NiPt (space group R$\bar{3}$m), (10$\bar{1}$0) surface, 6.2 Å film | PET-OMat-S (machine-learned potential) | surface energy 2.10 J/m2